DFT-PBEsol run on tetragonal TaGaAl2 [I4/mmm, no. 139] finished: theoretical density = 8.14 g/cm^3, signed distance to the hull of all other phases (positive above) = -17 meV/atom, density of states at the Fermi level = 0.15 per eV per atom
DFT-r2SCAN run on monoclinic Li2BaW2O8 [C2/c, no. 15] finished: theoretical density = 4.99 g/cm^3, signed distance to the hull of all other phases (positive above) = 40 meV/atom, cohesive energy (E_coh) = 5.96 eV atom⁻¹
DFT-r2SCAN run on orthorhombic ScPtSi [Pnma, no. 62] finished: theoretical density = 8.96 g/cm^3, signed distance to the hull of all other phases (positive above) = -56 meV/atom, cohesive energy (E_coh) = 6.06 eV atom⁻¹, density of states at the Fermi level = 0.37 per eV per atom
rev-vdW-DF2 run on rhombohedral Mg3B4 [R-3m, no. 166] finished: theoretical density = 2.44 g/cm^3, signed distance to the hull of all other phases (positive above) = 8 meV/atom, density of states at the Fermi level = 0.25 per eV per atom
DFT-r2SCAN run on LuScAl2O6 [Pmc21] finished: theoretical density = 6.39 g/cm^3, signed distance to the hull of all other phases (positive above) = 31 meV/atom, cohesive energy (E_coh) = 6.84 eV atom⁻¹
DFT-r2SCAN run on Mg4Ta3W2Au5 [P4/mmm] finished: theoretical density = 13.57 g/cm^3, signed distance to the hull of all other phases (positive above) = 42 meV/atom, cohesive energy (E_coh) = 4.92 eV atom⁻¹, density of states at the Fermi level = 0.44 per eV per atom
DFT-r2SCAN run on rhombohedral Mg3Ge2 [R-3c, no. 167] finished: theoretical density = 3.55 g/cm^3, signed distance to the hull of all other phases (positive above) = 110 meV/atom, cohesive energy (E_coh) = 2.78 eV atom⁻¹, density of states at the Fermi level = 0.11 per eV per atom
DFT-r2SCAN run on cubic Cs2NaSbF6 [Fm-3m, no. 225] finished: theoretical density = 4.66 g/cm^3, signed distance to the hull of all other phases (positive above) = 64 meV/atom, cohesive energy (E_coh) = 3.82 eV atom⁻¹
rev-vdW-DF2 run on rhombohedral AlS2 [R3m, no. 160] finished: theoretical density = 2.78 g/cm^3, signed distance to the hull of all other phases (positive above) = 384 meV/atom, density of states at the Fermi level = 0.60 per eV per atom
DFT-r2SCAN run on Li5Ag2CuMg4Ge4Te16 [P1] finished: theoretical density = 4.54 g/cm^3, signed distance to the hull of all other phases (positive above) = 12 meV/atom, cohesive energy (E_coh) = 2.96 eV atom⁻¹
DFT-PBEsol run on monoclinic Bi4In8Ga4O21 [Cm, no. 8] finished: theoretical density = 7.52 g/cm^3, signed distance to the hull of all other phases (positive above) = 58 meV/atom, density of states at the Fermi level = 0.05 per eV per atom
DFT-r2SCAN run on ZnB2O4 [I-4] finished: theoretical density = 4.32 g/cm^3, signed distance to the hull of all other phases (positive above) = 38 meV/atom, cohesive energy (E_coh) = 5.92 eV atom⁻¹; vs experiment: ZnB2O4 (phase not stated): density = 4.2 g/cm³ (single crystal)
DFT-r2SCAN run on TiGe [Cmcm] finished: theoretical density = 6.26 g/cm^3, signed distance to the hull of all other phases (positive above) = 39 meV/atom, cohesive energy (E_coh) = 4.91 eV atom⁻¹, density of states at the Fermi level = 0.45 per eV per atom; vs experiment: TiGe (orthorhombic, Pmm2): density = 5.86 g/cm³
DFT-HSE06 run on Mg12Se2S21 [P3] finished: theoretical density = 2.75 g/cm^3, signed distance to the hull of all other phases (positive above) = 49 meV/atom
DFT-r2SCAN run on orthorhombic KMg4(PO4)3 [Pnnm, no. 58] finished: theoretical density = 2.90 g/cm^3, signed distance to the hull of all other phases (positive above) = -10 meV/atom, cohesive energy (E_coh) = 5.41 eV atom⁻¹; vs experiment: density = 2.898 g/cm³ (orthorhombic, X-ray density)
r²SCAN+U run on murdochite-type Mg6MnO8 finished: theoretical density = 3.73 g/cm^3, signed distance to the hull of all other phases (positive above) = -13 meV/atom